Simulation summary

La2MnO4 [I4/mmm]; vdW-DF2 (remark: not the ground state); formation energy -3.20 eV per atom
monoclinic GaIn₃Te₂SeS [Cm]; PET-OMAD-S+D3(BJ) (machine-learned potential); atomic volume 28.7 A^3/atom
cubic AuCaSrSb [F-43m], cell parameters taken from SrCaAuBi; DFT-r2SCAN; mean nearest-neighbour (NN) spacing 3.371 Å; mean distance d_avg of the 8 nearest atoms from the Sb site 3.371 Å
cubic AgBC₄N₄ [P-43m], [111] axis strained uniaxially by +0.75%; PET-MAD-S 1.6+D3(BJ) (machine-learned potential); atomic volume 18.6 A^3/atom
CdGa2O4 [Imma]; MACE-MPA-0 (machine-learned potential); formation energy -1.68 eV per atom [measured: CdGa2O4 (Fd-3m): formation enthalpy -324.1 kcal/mol (298 K)]
monoclinic Pt₂Sr₂Si₃Ge₃ [C2]; HSEsol; atomic volume 19.0 A^3/atom
tetragonal Sr₄SbBiO [I4mm]; r2SCAN0+SOC; calculated lowest direct bandgap 2.163 eV
tetragonal ScYSb [P4/nmm]; DFT-r2SCAN; atomic volume 25.6 A^3/atom
TiCrSi4C6 [Pmm2]; MACE-MPA-0 (machine-learned potential); atomic volume 11.0 A^3/atom
orthorhombic Ga₃TlO₄Cl₄ [Fmm2]; r2SCAN+D3(BJ) (remark: doubtful: the cell and its end members may not have kept one structure); energy relative to the composition-weighted average of TlOCl and GaOCl in their Pmmn forms 35.10 meV atom⁻¹
rhombohedral Al₆Si₅ [R-3c]; DFT-PBEsol; atomic volume 19.0 A^3/atom
full-Heusler AlFeCo₂, [111] axis strained uniaxially by +1.5%; DFT-PBEsol; net magnetic moment μ 1.24 μB/atom [measured: unstrained AlFeCo2 (Heusler, Fm-3m): saturation moment per atom 1.3 μB]
rhombohedral ScYO₃ [R3c]; DFT (LDA); atomic volume 12.2 A^3/atom
RbTlTe [R3m]; revTPSS (remark: doubtful: it includes the strain energy of another functional's geometry); formation energy -0.62 eV per atom
KLa2NbO6 [C2/m]; Hartree-Fock; calculated energy band gap 12.96 eV
tetragonal AlInCdSe₄ [I-4]; DFT-PBEsol; static relative permittivity 10.4